Computed values

Compound  Symmetry  Theory  Result
SnSrS3  Pnma, #62  r2SCAN  ⟨V_Bader⟩(Sr) 18.5 Å3; ⟨V_Bader⟩(Sn) 14.8 Å3; ⟨V_Bader⟩(S) 27.2 Å3
BiMgNa  P4/nmm, #129  HSE06  calculated Eg 0.7 eV
SnMgK2Se4  I-42m, #121  r2SCAN+rVV10  enthalpy of formation -1.2 eV per atom
PtAt2Br2  Cmmm, #65  r2SCAN+rVV10  average volume per atom 31 Å³/atom